crystal, space group, case, functional, remark, quadrupole coupling constant CQ(²⁷Al) [MHz], Voronoi atomic spin population ρ [electrons]
α-Al2O3, R-3c, "Cl on O's site next to Hf on Al's site, charge +1, spin 1/2, about C1 symmetry, nucleus: Al with 6 O at 1.84 to 2.00 Å, 3.48 Å from the atom with the most spin", DD-PBE0 on HSE06 geometries, -, -4.73, 0.005
wurtzite AlN, P63mc, "Pt on Al's site, charge +1, spin 1, about C3v symmetry, nucleus: Al with 4 N at 1.88 to 1.90 Å, 5.39 Å from the atom with the most spin, mean of 3 alike", PBEsol on HSE06 geometries, -, 1.83, 0.000
bixbyite indium sesquioxide, -, "aluminum on the indium site next to zinc on the indium site, charge 0, spin 1/2, on the In site with 6 O at a mean 2.18 Å and the In site with 6 O at a mean 2.19 Å, about C1 symmetry, nucleus: Al with 6 O at 1.91 to 2.02 Å, part of the defect, 1.99 Å from the atom with the most spin", DD-PBE0 on HSE06 geometries, "a lower, rearranged state exists", 4.45, -0.009
magnesia (MgO), -, "aluminum on the magnesium site next to an interstitial hydrogen atom, charge +1, spin 1/2, about Cs symmetry, nucleus: Al with 6 O at 1.89 to 1.99 Å, part of the defect, 3.5 Å from the atom with the most spin", r²SCAN on HSE06 geometries, this charge is never the stable one, -3.93, 0.004
monoclinic HfO2, P21/c, "Al on Hf's site next to Si on Hf's site, charge 0, spin 1/2, about C1 symmetry, nucleus: Al with 6 O at 1.86 to 2.01 Å, part of the defect, 4.95 Å from the atom with the most spin", r²SCAN on HSE06 geometries, "a lower, rearranged state exists", 5.66, 0.000
Si2N2O, Cmc21, "Al on Si's site next to O on N's site, charge +1, spin 1/2, about C1 symmetry, nucleus: Al with 2 O at 1.67 to 1.85 Å and 2 N at 1.78 to 1.90 Å, part of the defect, 1.9 Å from the atom with the most spin", PBEsol on HSE06 geometries, -, -13.1, -0.003
rutile germanium oxide, No. 136, "aluminum on the germanium site next to aluminum on the germanium site, charge 0, spin 1, about Cs symmetry, nucleus: Al with 6 O at 1.85 to 2.02 Å, part of the defect, 2.02 Å from the atom with the most spin", DD-PBE0 on HSE06 geometries, -, -5.06, -0.007